## C_N at the ZrB2(0001)/GaN(0001) interface, at a coverage of 2.85 × 10¹⁴ atoms cm⁻²
r2SCAN results
remark: a lone dopant may differ; an idealized interface; this method failed its lab check on Si and Ge
substitutional impurity energy on the nitrogen site in the bulk region of GaN, referenced to the principal interface site: 1.06 eV
energy at the N site in the sixth atomic layer of GaN relative to the main interface site: 0.92 eV
total energy with the impurity replacing N in the fourth atomic layer of GaN minus that with it at the main interface site: 0.64 eV
energy at the N site in the second atomic layer of GaN relative to the main interface site: 0.00 eV

## N-doped NiSi(100)/Si(111) interface (N on Si site), at a coverage of 1.3 × 10¹⁴ atoms cm⁻²
r2SCAN results
remark: another sort of site lies lower; the contact is strongly strained; an idealized interface; this method failed its lab check
energy difference ΔE for Si-site substitution in bulk-like Si, measured from the main interface site: 1.95 eV
ΔE (interstitial in Si bulk minus main interface site): 1.68 eV
energy at the substitutional site in the sixth Si atomic layer relative to the main interface site: 1.86 eV
energy for Si-site substitution in the third atomic layer of Si with respect to the main interfacial site: 1.16 eV
ΔE (main interface site → interfacial interstitial site): -0.17 eV
energy at the substitutional site in the second Si atomic layer relative to the main interface site: 0.00 eV

## Cu as an interstitial at the interface of SiO2 on Si(110), graded model, 1.59×10¹⁴ per cm²
r2SCAN results
remark: another sort of site lies lower; a nearly equal site gives another shift; energies inside the oxide are probably several eV too high; an idealized interface; this method failed its lab check
ΔE (interstitial in Si bulk minus main interface site): 0.05 eV
ΔE (main interface site → interfacial interstitial site): 0.00 eV
substitutional site energy on the O site at the interface, relative to the main interface site: -0.22 eV
substitutional impurity energy on the oxygen site in the bulk region of SiO2, referenced to the principal interface site: 1.57 eV
E(interstitial in SiO2 bulk) − E(main interface site): 1.98 eV

## Y substituting for Ni at the NiSi(001)/Si(001) interface, at a coverage of 1.12 × 10¹⁴ atoms cm⁻²
r2SCAN results
remark: another sort of site lies lower; the contact is strongly strained; an idealized interface; this method failed its lab check
energy difference ΔE for Si-site substitution in bulk-like Si, measured from the main interface site: 4.36 eV
substitutional site energy on the Ni site at the interface, relative to the main interface site: 0.00 eV
energy at the Si site in the second atomic layer of NiSi relative to the main interface site: 0.13 eV
total energy with the impurity replacing Ni in the fourth atomic layer of NiSi minus that with it at the main interface site: 0.33 eV
substitutional impurity energy on the nickel site in the bulk region of NiSi, referenced to the principal interface site: 3.10 eV
substitutional impurity energy on the silicon site in the bulk region of NiSi, referenced to the principal interface site: 2.73 eV

## Ge-doped Er3Si5(11-21)/Si(001) interface (Ge on Si site), at a coverage of 1.69 × 10¹⁴ atoms cm⁻²
r2SCAN results
remark: an idealized interface; this method failed its lab check
energy difference ΔE for Si-site substitution in bulk-like Si, measured from the main interface site: 0.24 eV
energy change on moving the dopant from the main interface site to the Si lattice site in the seventh atomic layer on the Si side: 0.23 eV
energy for Si-site substitution in the third atomic layer of Si with respect to the main interfacial site: 0.21 eV
energy with respect to the main interfacial site when replacing Si in the first atomic layer of silicon: 0.01 eV
relative energy E_rel at the silicon site in the 1st atomic plane of Er3Si5 (main interface site taken as zero): 0.03 eV
E(Si site, Er3Si5 atomic layer 3) − E(main interface site): 0.00 eV

## N in place of Si at the interface of C54-TiSi2(111) on Si(001), 1.12×10¹⁴ per cm²
HSE06 results
remark: another sort of site lies lower; an idealized interface; the same calculation in r2SCAN failed its lab check
energy for Si-site substitution in the third atomic layer of Si with respect to the main interfacial site: 0.81 eV
ΔE (main interface site → interfacial interstitial site): -0.14 eV
energy with respect to the main interfacial site when replacing Si in the first atomic layer of silicon: 0.00 eV
E_bulk − E_interface for a substitutional dopant on the Si site of C54-TiSi2, with E_interface taken at the main interface site: 3.27 eV

## Sc replacing Al or Ga at the interface of Al0.25Ga0.75N grown on GaN(0001), at a coverage of 2.85 × 10¹⁴ atoms cm⁻²
r2SCAN results
substitutional impurity energy on the gallium site in the bulk region of GaN, referenced to the principal interface site: 0.03 eV
impurity energy on the gallium sublattice in the fifth atomic plane of GaN, referenced to the principal interfacial site: 0.03 eV
E(Ga site, GaN atomic layer 3) − E(main interface site): 0.03 eV
relative energy E_rel at the gallium site in the 1st atomic plane of GaN (main interface site taken as zero): 0.03 eV
energy at the Ga site in the second atomic layer of Al0.25Ga0.75N relative to the main interface site: 0.00 eV
substitutional impurity energy on the gallium site in the bulk region of Al0.25Ga0.75N, referenced to the principal interface site: -0.03 eV

## Bi_Si at the C49-TiSi2(010)/Si(001) interface, at a coverage of 1.69 × 10¹⁴ atoms cm⁻²
HSE06 results
remark: the contact is strongly strained; a lone dopant may differ; an idealized interface; the same calculation in r2SCAN failed its lab check
energy difference ΔE for Si-site substitution in bulk-like Si, measured from the main interface site: 1.47 eV
energy for Si-site substitution in the third atomic layer of Si with respect to the main interfacial site: 0.89 eV
E(X_Si, first atomic layer of C49-TiSi2) − E(X, main interface site): 0.00 eV
substitutional impurity energy on the Si site in bulk C49-TiSi2, relative to the main interface site: 3.14 eV

## Te-doped NiSi(100)/Si(111) interface (Te on Si site), at a coverage of 1.3 × 10¹⁴ atoms cm⁻²
HSE06 results
remark: the contact is strongly strained; an idealized interface; the same calculation in r2SCAN failed its lab check
energy difference ΔE for Si-site substitution in bulk-like Si, measured from the main interface site: 1.81 eV
energy for Si-site substitution in the third atomic layer of Si with respect to the main interfacial site: 0.82 eV
energy with respect to the main interfacial site when replacing Si in the first atomic layer of silicon: 0.00 eV
substitutional impurity energy on the silicon site in the bulk region of NiSi, referenced to the principal interface site: 1.22 eV

## scandium incorporated on aluminum, gallium or indium sites at the interface between In0.5Al0.5P and the In0.5Ga0.5P(001) substrate, at a coverage of 1.55 × 10¹⁴ atoms cm⁻²
r2SCAN results
substitutional impurity energy on the indium site in the bulk region of In0.5Al0.5P, referenced to the principal interface site: 0.13 eV
substitutional impurity energy on the aluminum site in the bulk region of In0.5Al0.5P, referenced to the principal interface site: 0.03 eV

## substitutional W on the Ti site at the TiC(111)/4H-SiC(000-1) interface, at a coverage of 3.05 × 10¹⁴ atoms cm⁻²
HSE06 results
remark: an idealized interface; the same calculation in r2SCAN failed its lab check on Si and Ge
E(Ti site, TiC atomic layer 3) − E(main interface site): 0.00 eV
substitutional impurity energy on the titanium site in the bulk region of TiC, referenced to the principal interface site: -0.26 eV

## interstitial O at the C54-TiSi2(111)/Si(001) interface, at a coverage of 1.12 × 10¹⁴ atoms cm⁻²
HSE06 results
remark: an idealized interface; the same calculation in r2SCAN failed its lab check
ΔE (interstitial in Si bulk minus main interface site): 0.74 eV
ΔE (main interface site → interfacial interstitial site): 0.00 eV
energy of the impurity on an interstitial site within the C54-phase TiSi2 interior, measured from the main interface site: 2.48 eV

## Bi-doped NiGe(010)/Ge(001) interface (Bi on Ge site), at a coverage of 1.55 × 10¹⁴ atoms cm⁻²
r2SCAN results
remark: an idealized interface; this method failed its lab check
energy difference ΔE for Ge-site substitution in bulk-like Ge, measured from the main interface site: 1.03 eV
energy change on moving the dopant from the main interface site to the Ge lattice site in the seventh atomic layer on the Ge side: 0.85 eV
energy for Ge-site substitution in the third atomic layer of Ge with respect to the main interfacial site: 0.41 eV
energy at the substitutional site in the second Ge atomic layer relative to the main interface site: 0.18 eV
energy with respect to the main interfacial site when replacing Ge in the first atomic layer of germanium: 0.00 eV
substitutional impurity energy on the germanium site in the bulk region of NiGe, referenced to the principal interface site: 0.94 eV

## Si replacing Ga or In at the interface of In0.5Ga0.5P grown on GaAs(001), at a coverage of 1.56 × 10¹⁴ atoms cm⁻²
r2SCAN results
substitutional impurity energy on the gallium site in the bulk region of In0.5Ga0.5P, referenced to the principal interface site: 0.09 eV
substitutional impurity energy on the indium site in the bulk region of In0.5Ga0.5P, referenced to the principal interface site: -0.13 eV

## interstitial iron at the interface between SiO2 and Si(001), in a structural model that includes a dimer, at a coverage of 1.69 × 10¹⁴ atoms cm⁻²
HSE06 results
remark: this method puts another site lower; energies inside the insulator are largely the cost of charging the slab; an idealized interface; this method failed its lab check
ΔE (interstitial in Si bulk minus main interface site): -0.23 eV
ΔE (main interface site → interfacial interstitial site): -0.14 eV

## Bi-doped TiSi(111)/Si(001) interface (Bi on Si site), at a coverage of 1.12 × 10¹⁴ atoms cm⁻²
r2SCAN results
remark: a lone dopant may differ; an idealized interface; this method failed its lab check
energy difference ΔE for Si-site substitution in bulk-like Si, measured from the main interface site: 1.28 eV
energy change on moving the dopant from the main interface site to the Si lattice site in the seventh atomic layer on the Si side: 1.13 eV
energy for Si-site substitution in the third atomic layer of Si with respect to the main interfacial site: 0.51 eV
energy at the substitutional site in the second Si atomic layer relative to the main interface site: 0.26 eV
energy with respect to the main interfacial site when replacing Si in the first atomic layer of silicon: 0.00 eV
substitutional impurity energy on the silicon site in the bulk region of TiSi, referenced to the principal interface site: 2.74 eV

## C_P at the TiN(001)/InP(001) interface, at a coverage of 1.43 × 10¹⁴ atoms cm⁻²
r2SCAN results
remark: an idealized interface; this method failed its lab check on Si and Ge
substitutional impurity energy on the phosphorus site in the bulk region of InP, referenced to the principal interface site: 0.78 eV
relative energy ΔE (substituting for P in InP atomic layer 7, main interface site = 0): 0.55 eV
E(P site, InP atomic layer 3) − E(main interface site): 0.00 eV
relative energy E_rel at the phosphorus site in the 1st atomic plane of InP (main interface site taken as zero): 0.27 eV

## substitutional Zn on the Si site at the GaP/Si(001) interface, at a coverage of 1.69 × 10¹⁴ atoms cm⁻²
r2SCAN results
energy difference ΔE for Si-site substitution in bulk-like Si, measured from the main interface site: 0.85 eV
energy change on moving the dopant from the main interface site to the Si lattice site in the seventh atomic layer on the Si side: 0.86 eV
energy for Si-site substitution in the third atomic layer of Si with respect to the main interfacial site: 0.86 eV
energy at the substitutional site in the second Si atomic layer relative to the main interface site: 0.51 eV
energy with respect to the main interfacial site when replacing Si in the first atomic layer of silicon: 0.00 eV

## Ge_Si at the C49-TiSi2(021)/Si(110) interface, at a coverage of 1.19 × 10¹⁴ atoms cm⁻²
HSE06 results
remark: the contact is strongly strained; an idealized interface; the same calculation in r2SCAN failed its lab check
energy difference ΔE for Si-site substitution in bulk-like Si, measured from the main interface site: 0.15 eV
energy for Si-site substitution in the third atomic layer of Si with respect to the main interfacial site: 0.12 eV
energy with respect to the main interfacial site when replacing Si in the first atomic layer of silicon: 0.00 eV
substitutional impurity energy on the Si site in bulk C49-TiSi2, relative to the main interface site: 0.37 eV

## substitutional P on the As site at the In0.5Al0.5As/In0.5Ga0.5As(001) interface, at a coverage of 1.44 × 10¹⁴ atoms cm⁻²
HSE06 results
substitutional impurity energy on the arsenic site in the bulk region of In0.5Ga0.5As, referenced to the principal interface site: 0.06 eV
relative energy E_rel at the arsenic site in the 1st atomic plane of In0.5Ga0.5As (main interface site taken as zero): 0.03 eV
energy at the As site in the second atomic layer of In0.5Al0.5As relative to the main interface site: 0.00 eV
substitutional impurity energy on the arsenic site in the bulk region of In0.5Al0.5As, referenced to the principal interface site: 0.00 eV

## substitutional Se on the N site at the Al0.25Ga0.75N/GaN(0001) interface, at a coverage of 2.85 × 10¹⁴ atoms cm⁻²
r2SCAN results
substitutional impurity energy on the nitrogen site in the bulk region of GaN, referenced to the principal interface site: 0.01 eV
energy at the N site in the sixth atomic layer of GaN relative to the main interface site: 0.01 eV
total energy with the impurity replacing N in the fourth atomic layer of GaN minus that with it at the main interface site: 0.00 eV
energy at the N site in the second atomic layer of GaN relative to the main interface site: 0.03 eV
relative energy E_rel at the nitrogen site in the 1st atomic plane of Al0.25Ga0.75N (main interface site taken as zero): 0.04 eV
substitutional impurity energy on the nitrogen site in the bulk region of Al0.25Ga0.75N, referenced to the principal interface site: 0.20 eV

## Be replacing Ga or In at the interface of In0.25Ga0.75N grown on GaN(0001), at a coverage of 2.85 × 10¹⁴ atoms cm⁻²
HSE06 results
substitutional impurity energy on the gallium site in the bulk region of GaN, referenced to the principal interface site: 0.24 eV
energy at the Ga site in the second atomic layer of In0.25Ga0.75N relative to the main interface site: 0.00 eV
substitutional impurity energy on the gallium site in the bulk region of In0.25Ga0.75N, referenced to the principal interface site: -0.10 eV

## Sn replacing Ga or In at the interface of In0.5Ga0.5P grown on GaAs(001), at a coverage of 1.56 × 10¹⁴ atoms cm⁻²
r2SCAN results
substitutional impurity energy on the gallium site in the bulk region of In0.5Ga0.5P, referenced to the principal interface site: 0.09 eV

## P in place of Si at the interface of TiC(111) on 4H-SiC(0001), 3.05×10¹⁴ per cm²
HSE06 results
remark: a lone dopant may differ; an idealized interface; the same calculation in r2SCAN failed its lab check on Si and Ge
energy difference between the impurity substituting for Si in the 4H-SiC bulk region and the impurity at the main interface site (bulk minus interface): 1.71 eV
energy relative to the main interface site for a dopant substituting for Si in the 3rd atomic layer of 4H-SiC: 0.85 eV
relative energy of the substitutional impurity on the Si site in the 1st atomic layer of 4H-SiC (main interface site = 0): 0.00 eV